With r2SCAN+D3(BJ), we obtain for MoV2S5Te [#156] a mean atomic volume of 18.7 A^3/atom. Calculations on Zr3MoPt2Si3 [Amm2] with r2SCAN+D3(BJ) yield a mean atomic volume of 16.3 A^3/atom.